Simulation summary

With RPBE//rev-vdW-DF2, we obtain for CH3O/η2-CuAl(001) (Al/Cu-terminated, b < c < a setting) (1.23 nm² cell) (remark: not checked against measurements; the surface itself rearranges) an average formation energy per adsorbate at a coverage of 4.1 nm⁻², relative to gas-phase CH4, H2O and H2 of 0.30 eV and an average formation energy per adsorbate at a coverage of 5.7 nm⁻², relative to gas-phase CH4, H2O and H2 of 0.38 eV. With rev-vdW-DF2, we obtain for adsorbed layer of O atoms on Al-terminated Ni2Al3(10-11) (1.21 nm² cell) (remark: not checked against measurements; the surface itself rearranges; lies above a mixture of thinner and denser layers in rev-vdW-DF2; may be far too high, as forms that rebuild the surface were set aside) a mean formation energy per adsorbate at 14.1 per nm², against O2(g) of -4.36 eV. With RPBE//rev-vdW-DF2, we obtain for an adlayer of acac on Al/Cu-terminated θ-CuAl2(101) (1.88 nm² cell, acac: acetylacetonate) (remark: not checked against measurements; the surface itself rearranges; at best metastable in rev-vdW-DF2) an average formation energy per adsorbate at a coverage of 3.7 nm⁻², relative to gas-phase CH4, H2O and H2 of 6.04 eV. With RPBE//rev-vdW-DF2, we obtain for adsorbed chlorine atoms on the Al-terminated D0₂₃-ZrAl3(110) surface (1.47 nm² cell) (remark: not checked against measurements; the surface itself rearranges; at best metastable in rev-vdW-DF2; may be far too high, as forms that rebuild the surface were set aside) a mean formation energy per adsorbate at 11.6 per nm², against Cl2(g) of -1.59 eV. With rev-vdW-DF2, we obtain for SiF/Ir(100) (1.19 nm² cell) (remark: at best metastable in rev-vdW-DF2; a forced packing, past saturation) an average formation energy per adsorbate at a coverage of 14.3 nm⁻², relative to gas-phase HF, SiH4 and H2 of -2.54 eV.